Pt4Zn4Ga3 in Immm / DFT-r2SCAN / formation energy per atom -0.47 eV atom⁻¹
BaAuIn2Sn in Imm2 / DFT-r2SCAN / bare intraband plasma frequency ħω_p 4.53 eV / lowest unscreened intraband plasma energy over electric-field directions 3.46 eV / energy of the lowest-lying plasmon 10.79 eV / localised surface plasmon Q factor (−ε$_1$/ε$_2$) for 633 nm light 0.17 / solar absorptance of an opaque sample 38 % / VLT (10 nm film) 26 %